Task: estimate the DFT-PBEsol result for perovskite SrTiO3 with 2 Ti replaced by Sn in a supercell of 8 formula units (single SQS, relaxed to zero stress) (remark: not checked against measurements).
Answer: energy measured from the phase-separated perovskites 0.75 SrTiO3 + 0.25 SrSnO3 30.3 meV per formula unit